First-principles data

formula & symmetry & case & experiment & method & result \\
\hline
WZ aluminum arsenide & - & - & AlAs (zinc-blende, F-43m): electronic permittivity 8.2 & DFT-PBEsol & mean electronic relative permittivity 9.537 \\
Nb2Cr2CN & P4mm & F substituting for N, 1 in 4 & - & DFT-r2SCAN & density of states within about 0.4 eV of the Fermi level 0.451 states/eV per atom \\